crystal, symmetry, case, functional, remark, result
rearranged amorphous Si₃N₄ with NH₂ and NH groups, -, "recoil ejection of Si(NH2) from the surface, 1.16 nm² cell, 0 K, one simulation of a 15.18 eV kick along the outward normal to the whole Si(NH₂) unit, which is anchored by 3 Si-N bonds and whose Si sits 2.25 Å below the top atom", r²SCAN molecular dynamics, a learned potential made the glass, force pulling the Si(NH₂) fragment back toward the surface at 132.42 fs 3.51 eV/Å; force pulling the Si(NH₂) fragment back toward the surface at 186.79 fs 0.66 eV/Å
amorphous In-Zn oxide (In:Zn = 1:1), -, "O atom (bonded to 2 In and 1 Zn; 3.06 Å from the defect) at interstitial H (charge +1; as a hydroxyl; nearest metals In at 2.5 Å, In at 2.6 Å, In at 2.9 Å, In at 3.2 Å and Zn at 3.2 Å)", DFT (r2SCAN), "not checked against measurements; a learned potential made the glass; includes a lasting rearrangement of the glass; without the cell's charged background, about 0.2 eV higher per unit of positive charge; with the core hole its sign may differ", "initial-state O 1s binding energy relative to the average for oxygen in the defect-free film 0.12 eV; initial-state contribution to the O 1s binding energy shift, referenced to the same atom with no defect present 0.16 eV"
gas-phase ion-pair formation e⁻ + GaMeBr → GaMe⁺ + Br⁻ + e⁻, -, -, r²SCAN-D4//ωB97X-D3(BJ), not checked against measurements, 0 K thermochemical limit for the reaction 7.04 eV
amorphous ternary oxide containing indium and zinc in a mole ratio of 1 to 5, -, "Zn atom (bonded to 4 O; 3.61 Å from the defect) at an O vacancy (charge +2; the missing O was bonded to 4 Zn; nearest metals Zn at 1.7 Å, Zn at 2.1 Å, Zn at 2.9 Å, Zn at 2.9 Å and Zn at 3.0 Å)", HSE06 on r²SCAN geometries, "such values missed their lab check; a learned potential made the glass; the sign means little, as η is near 1", ⁶⁷Zn NMR quadrupolar coupling parameter C_Q 24.7 MHz
bare (111) face of copper, -, "reaction HfCp(NMe2)3 → Hf(C5H5)(NMe2)2* + NMe2* (HfCp(NMe2)3 = (cyclopentadienyl)tris(dimethylamido)hafnium) at a full inhibitor layer of trichloro(propyl)silane (bound by Si(nPr)Cl3 → SiC3H7Cl2* + Cl*; 2.0 per nm²), slab cell with a surface area of 1.48 nm²", r²SCAN+rVV10, "an unconfirmed saddle; the inhibitors move aside, over an unknown barrier", reacting Hf-N distance at the transition state 3.05 Å; reacting N-Cu distance at the transition state 2.07 Å
otherwise hydrogen-terminated Si(001) 2x1 surface with rebonded SB-type steps, -, "reaction C2H2(g) → C2H2* (addition to dangling bonds; one C atom bonds to each site) at the two atoms of the upper terrace's last dimer (bare Si and bare Si), lateral cell area of 4.73 nm²", r²SCAN+rVV10, -, "distance between C and Si at the transition state, the shorter of two bonds the reaction forms 1.89 Å; TS bond distance C-Si, longer of the two bonds formed in the reaction 2.94 Å; lower limit of the transition-state imaginary frequency 431 cm^-1"
4H-SiC, -, "(Cᵢ–Hᵢ) defect complex, 4H polytype, charge -1, on the C site with 4 Si at 1.88 to 1.90 Å, atom: C with 1 H at 1.09 Å, 1 C at 1.47 Å and 2 Si at 1.72 to 1.84 Å, part of the defect", r²SCAN ΔSCF, such values missed their lab check, C 1s initial-state CLS vs. site-averaged C in the defect-free host -1.15 eV; ΔEB(C 1s) due to final-state effects (vs. site-averaged C in the pristine host) 0.07 eV
reaction RuCp2* → Ru(Cp)* + (Cp)* on Ru(0001) precovered with 7.5 NH per nm², -, lateral cell area: 1.59 nm², optB88-vdW//rev-vdW-DF2, "the same calculation in rev-vdW-DF2 missed its lab check on clean surfaces' barriers; the barrier may be too high, as the path starts above the reactants' lowest state; DFT didn't follow the whole path", activation energy from the adsorbed reactant 1.83 eV; transition-state energy relative to the gas-phase reactant 0.85 eV
amorphous HfO2, -, "reaction Hf-O + HBr → Hf-Br + H-O of one molecule with one Hf-O bond, at one 2.21 Å bond picked as typical, with the attacked Hf bonded to 6 O, and the leaving O to 4 Hf at angles of 92°, 97° and 121° to the bond, before the molecule comes", r²SCAN+rVV10, a learned potential made the glass, Bader charge on the attacked Hf atom 2.61 e; net Bader charge on the departing O -1.35 e
cubic In₃AlAs₄, "P4̄3m, no. 215", "Ru(In), ordered alloy", hybrid DFT (HSE06), -, "shortest Ru–As separation, defect charge 0 2.41 Å; Δr(Ru) from the lattice site, q = 0 0.12 Å; shortest Ru–As separation, defect charge -1 2.44 Å; Δr(Ru) from the lattice site, q = -1 0.01 Å"
tetragonal MoSi₂, "I4/mmm, no. 139", "random substitution of silicon by molybdenum, Si-site fraction 9%, overall site fraction 5.8/100", LDA on PBEsol geometries, "run without spin, though such a defect may be magnetic", N(EF) 0.27 states/(eV atom)
"aqueous B(OH)₂-OB(OH)₂ + H₃PO₄ reaction (B–O cleavage, B₂O₃ cluster model)", -, "associative attack at 1 molar etchant, with 3 more water molecules included explicitly", LC-ωPBE-D3(BJ)/SMD//B3LYP-D4, this method missed its lab check; the change with temperature is unreliable, lg(k/s⁻¹) per bond from Eyring theory at 80 °C and c(etchant) = 1 mol/L 3.9; lg(k/s⁻¹) per bond from Eyring theory at 160 °C and c(etchant) = 1 mol/L 3.6